{"compound": "B4PAsSb2", "space_group": "P3m1", "method": "PBEsol", "Debye temperature from elastic constants [K]": 586.7}
{"compound": "GaSc3N4", "space_group": "Cmmm", "method": "PBE", "Debye temperature from elastic constants [K]": 749.3}
{"compound": "ordered Sn0.375Si0.625", "space_group": "Pm", "method": "PET-OMAD-S (machine-learned potential)", "Debye temperature from elastic constants [K]": 313.4}
{"compound": "MnAl3", "space_group": "Pm-3m", "method": "PBEsol", "Debye temperature from elastic constants [K]": 581.5}
{"compound": "ScAlO3", "space_group": "C2/m", "method": "PBEsol", "Debye temperature from elastic constants [K]": 695.0}
{"compound": "AlYO3", "space_group": "P3m1", "method": "PBEsol", "Debye temperature from elastic constants [K]": 400.1}
{"compound": "ordered Mg0.4Cd0.6S0.8Te0.2", "space_group": "I-4m2", "method": "PBEsol", "Debye temperature from elastic constants [K]": 225.2}
{"compound": "ordered InGa0.5Al0.5S3", "space_group": "P-6m2", "method": "PBE+D3(BJ)-ATM", "Debye temperature from elastic constants [K]": 325.9}
{"compound": "RbSr2AsBr2", "space_group": "P-6m2", "method": "r2SCAN", "Debye temperature from elastic constants [K]": 192.4}
{"compound": "ordered Sn0.0625Si0.4375Ge0.5", "space_group": "P-4m2", "method": "GFN1-xTB (tight binding)", "Debye temperature from elastic constants [K]": 348.5}
{"compound": "ordered AlP0.5As0.5", "space_group": "P-4m2", "method": "LDA", "Debye temperature from elastic constants [K]": 448.3}
{"compound": "cinnabar-phase CdTe", "method": "MACE-MPA-0 (machine-learned potential)", "Debye temperature from elastic constants [K]": 173.5, "experimental value": "CdTe (sphalerite, F-43m): Debye temperature 164 K (0 K)"}
{"compound": "Mg6SSe4Te", "space_group": "P3m1", "method": "PBE", "Debye temperature from elastic constants [K]": 245.1}
{"compound": "ordered Ga0.75Al0.25P", "space_group": "P-4m2", "method": "r2SCAN", "Debye temperature from elastic constants [K]": 472.6}
{"compound": "AgO", "space_group": "P42/mmc", "method": "RPBE", "Debye temperature from elastic constants [K]": 177.8}
{"compound": "fcc Fe", "space_group": "Fm-3m", "method": "PBE", "remark": "not the ground state", "Debye temperature from elastic constants [K]": 601.8, "experimental value": "Fe (Im-3m): Debye temperature 467 K (bulk Fe, approximate value)"}
{"compound": "hcp Cu", "space_group": "P63/mmc", "method": "MACE-MPA-0 (machine-learned potential)", "Debye temperature from elastic constants [K]": 335.0, "experimental value": "Cu (phase not stated): Debye temperature 315 K (14 to 773 K, calorimetric, fit over the temperature range)"}
{"compound": "MoFe2Al", "space_group": "Fm-3m", "system": "same cell size and shape as CrFe2Al", "method": "PBEsol", "Debye temperature from elastic constants [K]": 524.3}
{"compound": "In4P3Sb", "space_group": "Amm2", "method": "r2SCAN", "Debye temperature from elastic constants [K]": 267.9}
{"compound": "ScSnSe2I", "space_group": "I-4m2", "method": "LDA", "Debye temperature from elastic constants [K]": 173.3}
{"compound": "Zr2CN", "space_group": "P4/mmm", "method": "LDA", "Debye temperature from elastic constants [K]": 743.2}
{"compound": "In2AlP2As", "space_group": "P3m1", "method": "PBEsol", "Debye temperature from elastic constants [K]": 315.2}
{"compound": "zinc blende ZnO", "method": "SevenNet-l3i5+D3(BJ) (machine-learned potential)", "Debye temperature from elastic constants [K]": 377.6, "experimental value": "ZnO (wurtzite, P63mc): Debye temperature 416 K (extrapolated to 0 K)"}
{"compound": "Ga3PAs2", "space_group": "P3m1", "method": "PBEsol", "Debye temperature from elastic constants [K]": 361.3}